crystal & symmetry & case & theory & result \\
\hline
KLiMg2As2 & P4mm & - & DFT-r2SCAN & mean electron mass 0.23 m_e \\
monoclinic La2SnSe4 & C2/m, #12 & lattice fixed to that of Y2SnSe4 & optB88-vdW & calculated band gap 0.7 eV \\